Simulation summary

Task: estimate the ωB97M-V on a saddle from the learned potential OrbMol-v2 result for the gas-phase oxidative addition Cu(hfac) + HI → CuH(hfac)I (hfac: hexafluoroacetylacetonate) (remark: not checked against measurements; DFT didn't confirm this saddle).
Answer: transition-state electronic energy relative to the separated reactants (triplet path) 239.4 kJ/mol